Calculated properties

dissociation of adsorbed N2H4 into 2 adsorbed NH2 on Mo(321) with 1.2 preadsorbed C6H6 per nm², supercell area of 1.67 nm² | harmonic transition-state theory on RPBE//rev-vdW-DF2 (remark: no saddle was found on the path) | log10 of the forward rate constant in s⁻¹ at 200 °C 12.1 | log10 of the forward rate constant in s⁻¹ at 300 °C 12.3 | log10 of the forward rate constant in s⁻¹ at 400 °C 12.5 | 300 °C reverse rate constant per site at unit coverages, log10(k/s⁻¹) -19.6
dissociation of adsorbed CH2CH2N(CH2)CH2 into CH2CHN(CH2)CH2* and H* on Al-terminated Ni2Al3(10-11) | harmonic transition-state theory on optB88-vdW//rev-vdW-DF2 (remark: the same calculation in rev-vdW-DF2 missed its lab check on barriers) | log10 of the forward rate constant in s⁻¹ at 200 °C 3.7 | log10 of the forward rate constant in s⁻¹ at 300 °C 5.4 | log10 of the forward rate constant in s⁻¹ at 400 °C 6.6 | 300 °C reverse rate constant per site at unit coverages, log10(k/s⁻¹) 4.7